r²SCAN run on Al7CrF48Sc8(01-12) slab (space group R-3, rhombohedral) finished: E_surf = 0.80 J/m²
r2SCAN+rVV10 run on PdTi5 (space group Cmmm, orthorhombic) finished: magnetization M = 0.00 μ_B/atom
r²SCAN run on Hf3Sn (space group I4/mmm, tetragonal) finished: shear modulus μ = 68 GPa, elastic modulus = 171 GPa
r²SCAN run on MnGe53 (space group F-43m) finished: D_calc = 5.24 g/cc, energy above the convex hull of competing phases = 29 meV per atom, crystal binding energy relative to isolated atoms = 3.84 eV/atom, DOS at EF = 0.05 per eV per atom
r²SCAN run on CaO6RuSrY (space group Pc, monoclinic) finished: atomic volume = 13.2 Å^3/atom
r2SCAN+U run on Ca16MnO48V15 (space group P-1, triclinic) finished: heat of formation = -2.92 eV/atom
G0W0 with spin-orbit coupling run on Cl4SbTl (space group P21/c, monoclinic) finished: calculated VBM–CBM gap = 4.91 eV
r²SCAN run on Co3FeTb2(20-25) slab (space group R-3m, rhombohedral) finished: E_surf = 1.58 J/m²
r²SCAN run on NdSbSc (space group I4/mmm, tetragonal) (remark: 4f moments left out) finished: magnetization M = 0.00 μ_B/atom
r2SCAN+rVV10 run on SbSiTe3 (space group R-3), (0001) surface, atoms: as cut, against: water finished: semi-local DFT ionization potential (IP) = 4.36 eV, electron affinity (semilocal DFT) = 3.83 eV
r²SCAN run on PtCu5Al2 (space group P-4m2) finished: shear modulus μ = 51 GPa, elastic modulus = 138 GPa
r²SCAN run on Ag3Ca4Sn (space group Pm, monoclinic) finished: atomic volume = 27.6 Å^3/atom
r²SCAN run on HfPtZn2(111) slab (space group Fm-3m, cubic) (remark: perhaps lowered by a distortion) finished: E_surf = 1.37 J/m²
r²SCAN run on Fe2Pt3Al (space group Cmmm) finished: magnetization M = 0.00 μ_B/atom
r²SCAN run on BNi4Tb (space group P6/mmm, hexagonal) (remark: 4f moments left out) finished: magnetization M = 0.00 μ_B/atom [measured: saturation moment per atom = 1.05 μB]
derived from HSE06, and from the study of self-trapping (r2SCAN, with the carrier's self-interaction removed), with any spin-orbit correction run on Cu3O4P (space group P-3m1, trigonal) finished: calculated separation of the self-trapped hole level from the CBM (any SOC correction included in the gap) = 0.83 eV